First-principles data

single W adatom on Ru(0001) with Pd in a quarter of its top layer / r2SCAN+rVV10 (remark: the added element's arrangement is assumed) / distance to the nearest Ru atom (at the easiest hop's saddle) 2.17 Å / height above the clean surface's outermost atom (at the easiest hop's saddle) 1.57 Å / Bader charge (at the easiest hop's saddle) 0.55 e / magnitude of its Hirshfeld spin moment (at the easiest hop's saddle) 0.00 μB